Calculated properties

[r²SCAN+rVV10] lone Cu ad-atom on Mo(110): adatom–Mo bond length (shortest) at the lowest-barrier diffusion transition state = 2.48 angstrom, hTS of the easiest hop (zero at the clean surface's outermost atom) = 2.01 angstrom, Bader charge at the saddle point for the most favorable hop = -0.23 e, size of the adatom's Hirshfeld spin moment at the activated state of the easiest hop = 0.00 μ_B